Simulation summary

1. NaCa2BiF4 in P4/mmm: the learned potential PET-MAD, at its own relaxed structure and not DFT's MLIP-relaxed volume 19.08 Å³ per atom, MLIP formation energy (MLIP-relaxed structures) -3.071 eV per atom, formation energy with respect to competing phases, with relaxations and energies from the same ML interatomic potential 220 meV atom⁻¹
2. RbTaOCl4 in C2: r2SCAN+rVV10 frequency of the lowest-lying optic mode at the zone centre 47 cm⁻¹, highest zone-centre vibrational frequency including the LO shift 783 cm⁻¹, mean wavenumber of the polar vibrational modes 155 cm⁻¹
3. Ca2Zn2I in P6_3/mmc: r2SCAN+rVV10 maximum plasma frequency over all directions 4.40 eV, plasma frequency anisotropy (ωp,max − ωp,min) 3.68 eV
4. TiAu2Zn in P4/mmm, ISPIN = 1: r2SCAN formation energy per atom -0.24 eV per atom
5. Li3BiS3 in Pmn2_1: r2SCAN+rVV10 D_calc 3.92 g/cc, energy relative to competing phases 43 meV atom⁻¹, cohesive energy per atom 3.48 eV per atom
6. 3R-CuInO2: r2SCAN+rVV10 theoretical EP at the smallest direct gap 0.00 eV
7. Ag2ZnP2O7 in P4_2/mnm: r2SCAN D_calc 4.81 g/cc, energy relative to competing phases 19 meV atom⁻¹, cohesive energy per atom 4.58 eV per atom
8. KSnCl3 in R3c: r2SCAN clamped-ion dielectric permittivity ε(∞) 3.32